PET-OMat-S (machine-learned potential) run on Ta10Ge3Si3 (Fmm2), +1% uniaxial strain along [100] finished: volume = 16.5 A^3/atom
GGA-PBEsol run on Mn3Ni3Sn2 (Amm2), -1.2% biaxial strain in the (001) plane finished: unit-cell parameter a = 4.151 angstrom, cell parameter along the b axis = 5.273 angstrom, c = 9.450 angstrom, calculated density = 9.287 g/cm3, mean nearest-neighbour (NN) spacing = 2.501 angstrom, shortest Ni–neighbor distance in the first coordination shell = 2.481 angstrom
HSE run on rutile HfO2 (P42/mnm) finished: theoretical energy gap = 5.61 eV; vs experiment: HfO2 (monoclinic, P21/c): band gap = 5.7 eV
SevenNet-l3i5 (machine-learned potential) run on RuPd3 (Pm-3m, #221) finished: bulk modulus B = 195 GPa
PBE0@PBE run on ordered Cd0.5Zn0.5Te (P-4m2, #115), -2.4% equibiaxial strain in (110) finished: theoretical lowest direct bandgap = 2.389 eV
r²SCAN run on ordered TiPtSi0.5Ge0.5 (P-4m2, #115), uniaxial strain ε = -3.6% along [100] (remark: without LO-TO splitting) finished: ω_max(Γ) = 344 cm-1
GGA-PBEsol run on MgZn2O3 (P3m1), on the lattice of CdZn2O3 finished: harmonic mean of the directional hole effective masses = 0.709 m_0, G_Hill = 48.09 GPa, E_Hill = 121.3 GPa, stiffness matrix element C11 = 157.8 GPa, stiffness matrix element C12 = 60.32 GPa
GGA-PBEsol run on BeCdSeTe (P3m1, #156) finished: volume = 25.0 A^3/atom